Calculated properties

H-terminated Si(100)-(2×1) (one H per dimer atom), band of the scissor of CH2 bonded to C and Si (one mode per cell) at the reacting site after the step Si-H* + Si(nPr)(OMe)3 → Si-Si(nPr)(OMe)2* + MeOH, 1.2 nm² cell | r2SCAN+rVV10 (remark: not checked against measurements; this method's intensities are noisy on Si and Ge, and weak ones by twofold or more; the product may have lower forms) | infrared intensity I⊥ (per cell, field perpendicular to the surface plane) 3.0 km/mol
wurtzite AlN with B on 16.7% of the cation sites, with the dopants filling adjacent basal planes in turn, stress-free, Al40B8N48 cell, single domain | LDA (remark: not checked against measurements) | elastic tensor component C11 359 GPa | elastic tensor component C12 125 GPa | elastic tensor component C13 116 GPa | elastic tensor component C33 387 GPa | elastic tensor component C44 113 GPa